First-principles data

compound, space group, system, functional, remark, result, experiment
TaP (tantalum monophosphide), P-6m2, -, r²SCAN, -, volume 15.8 A^3/atom, -
zinc-blende ZnS, -, "(110) facet, 17.1 Å thick film", GLLB-SC, -, theoretical VBM–CBM gap 4.01 eV, "bulk ZnS (sphalerite, F-43m): band gap 3.6 eV"
HfGeO4 (hafnium germanate), Cmmm, "neutral hafnium vacancy (VHf), (010) biaxial strain ε = -0.8% (indexed on the ordered crystal's axes), 24 atoms per cell", GGA-PBEsol, -, average outward relaxation of the first-neighbor shell around the defect 0.061 angstrom; maximum host-atom displacement 0.218 angstrom, -
BaHfS3 (barium hafnium sulfide), P3m1, "(11-20) facet, 8.9 Å thick film", GGA-PBEsol, -, avg. NN distance rNN 2.539 angstrom; geometric slab thickness excluding atomic radii 8.105 angstrom; minimum nearest-neighbour distance 2.352 angstrom, -
GaAl2PAs2, P3m1, "neutral native phosphorus interstitial (P_i), 24-atom supercell", B3LYP, doubtful, theoretical maximum gap around the Fermi energy 0.699 eV; total spin magnetic moment of the cell 0.500 μ_B; largest local spin magnetic moment μ_spin 0.087 μ_B, -
Bi2O2S, I4/mmm, "neutral S vacancy, 25-atom cell, from the pure elements", GGA-PBEsol, -, formation enthalpy 2.71 eV, -
ordered Mg2Zr0.5Ti0.5O4, C2/m, "neutral magnesium vacancy (VMg) (6-fold site), 28-atom supercell", GGA-PBEsol, -, total spin magnetic moment of the cell 2 μ_B; largest local spin magnetic moment μ_spin 0.440 μ_B, -
TiPdSi2, Pmn21, -, PET-MAD-S 1.6 (machine-learned potential), without LO-TO splitting, highest optical phonon frequency at Γ 377 cm-1, -
NaLaOSe, R3m, "iodine atom occupying a selenium lattice site (ISe), 1-in-13 replacement", MACE-MPA-0 (machine-learned potential), -, substitution energy 0.48 eV, -
RbO3Cl, R3m, "(11-20) surface, 9.1 Å film", GGA-PBE, -, surface energy 0.11 J m⁻², -
RbAgF3, I4/mcm, "barium atom occupying a rubidium lattice site (BaRb), 1-in-6 replacement", GGA-PBEsol, -, density of states within about 0.4 eV of the Fermi energy 0.297 states/eV per atom, -
W3GeSi5, Fmm2, -, GGA-PBEsol, -, volume 13.6 A^3/atom, -